First-principles data

crystal	space group	functional	remark	B/G	speed of longitudinal sound waves [km/s]	transverse wave speed cT [km/s]	average acoustic velocity [km/s]	θD [K]	minimum lattice thermal conductivity [W/(m·K)]
Rh-Zn-Ga compound Rh5ZnGa4	P4/mmm	DFT (r2SCAN)	metallic, and in good metals electrons carry most of the heat	2.30	5.58	2.93	3.27	410	1.1
europium cadmium antimonide (EuCd2Sb2)	P-3m1	r2SCAN+rVV10	-	2.14	3.25	1.75	1.95	188	0.39